Calculated properties

PBEsol on r2SCAN+rVV10 geometries predicts that anatase TiO$_2$ co-doped with 1 Be and 1 W on Ti sites per 8 formula units (lowest arrangement found, stress-free, space group P1, the ideal anatase cell's axes a ≤ b) (remark: not checked against measurements) has a mean Ti Born charge Z* parallel to a of 6.37 e, a mean Born charge of titanium in the b direction of 6.56 e, an average Born effective charge of Ti along the c axis of 5.41 e, a mean Be Born charge Z* parallel to a of 2.70 e, a mean Born charge of beryllium in the b direction of 2.25 e and an average Born effective charge of Be along the c axis of 2.37 e.

HSE06 on r2SCAN geometries gives an H atom (neighbours Zn at 1.65 Å (which has 3 O), Zn at 2.11 Å (4 O); nearest O at 2.37 and 2.55 Å) with the most spin in its sphere at interstitial H (charge 0; as H on metal; nearest metals Zn at 1.6 Å, Zn at 2.1 Å, Zn at 2.8 Å, Zn at 3.2 Å and In at 3.3 Å) in amorphous In-Ga-Zn-O (In:Ga:Zn = 1:1:2) (remark: a learned potential made the glass; the structure isn't a minimum in HSE06; this form is never the stable one in HSE06) a one-third of the trace of the ¹H hyperfine tensor of 865 MHz, a ¹H hyperfine interaction along the principal axis of weakest coupling of 863 MHz, a ¹H A-tensor principal value (middle by absolute value) of 865 MHz and a principal hyperfine parameter A$_{ii}$ of ¹H (largest in magnitude) of 866 MHz.

harmonic transition-state theory on RPBE//rev-vdW-DF2 predicts that the reaction Cu(acac)2* → Cu(CH3C(O)CHC(CH2)O)(acac)* + H* on Al-terminated θ-CuAl2(001) precovered with 1.6 acac per nm² (1.83 nm² cell, acac: acetylacetonate) (remark: the surface itself rearranges; the layer rearranges into a higher form than its reference, and a lower one may exist; may be too fast, as any rise to the separated fragments isn't counted) has a common logarithm of the reaction probability per surface collision from the gas phase at 300 °C, layer blocking not included of -13.5.

DFT (r2SCAN) predicts that alpha-RhBi$_2$ (r2SCAN structure, axes b < a < c) has a product of bulk resistivity and electron mean free path ρ$_{0λ}$ (constant λ, conductivity averaged over directions) of 58.7 ×10⁻¹⁶ Ω m².